DFT results

Crystal & Case & Functional & Remark & Result \\
\hline
reaction Al(C2H5)(Cp)* → Al(C2H5)* + (Cp)* on Al/Ru-terminated RuAl(110) & - & harmonic transition-state theory on r²SCAN+rVV10//rev-vdW-DF2 & the same calculation in rev-vdW-DF2 missed its lab check on barriers; the slab's lower magnetic state isn't used & common logarithm of the rate constant of the back reaction in s⁻¹ per site, at 300 °C and unit coverages 7.4 \\
reaction H2* → 2 H* on Ru(10-15) precovered with 1.2 cymene per nm² & 1.69 nm² cell, cymene: p-cymene & harmonic transition-state theory on RPBE//rev-vdW-DF2 & - & common logarithm of the rate constant of the back reaction in s⁻¹ per site, at 300 °C and unit coverages 4.5; decadic logarithm of the reactive sticking coefficient at 300 °C in the absence of blocking by the layer 0.0 \\
c-[CH(O)CHCHCH₂CHCH]* + O* → c-[CH(O)CHCHCHCHCH]* + OH* on Rh(100) & - & harmonic transition-state theory on RPBE//rev-vdW-DF2 & a lower minimum than the products' lies just after the saddle & common logarithm of the rate constant of the back reaction in s⁻¹ per site, at 300 °C and unit coverages 1.0 \\
CH₃OH* dissociation into CH₃* and OH* on I-precovered Mo(110) (6.2 I/nm²) & slab cell with a surface area of 1.12 nm² & harmonic transition-state theory on RPBE//rev-vdW-DF2 & only an estimate, as no saddle converged & common logarithm of the rate constant of the back reaction in s⁻¹ per site, at 300 °C and unit coverages -2.8; decadic logarithm of the reactive sticking coefficient at 300 °C in the absence of blocking by the layer -15.1 \\